First-principles data

K_Ge in ordered Ge0.25Si0.75 (P-4m2) (atomically ordered alloy) was studied in DD-RSH-CAM, where its nearest-neighbour K–Si distance, charge state +1 equals 2.94 Å, its off-center displacement of K (charge state +1) equals 1.19 Å, its nearest-neighbour K–Si distance, charge state 0 equals 2.93 Å, its off-center displacement of K (charge state 0) equals 1.11 Å, its nearest-neighbour K–Si distance, charge state -1 equals 3.04 Å and its off-center displacement of K (charge state -1) equals 1.11 Å.
K on Si's site in diamond cubic Si (Fd-3m) was studied in DD-RSH-CAM, where its nearest-neighbour K–Si distance, charge state +1 equals 2.99 Å, its off-center displacement of K (charge state +1) equals 0.75 Å, its nearest-neighbour K–Si distance, charge state 0 equals 2.78 Å, its off-center displacement of K (charge state 0) equals 1.27 Å, its nearest-neighbour K–Si distance, charge state -1 equals 2.77 Å and its off-center displacement of K (charge state -1) equals 1.30 Å.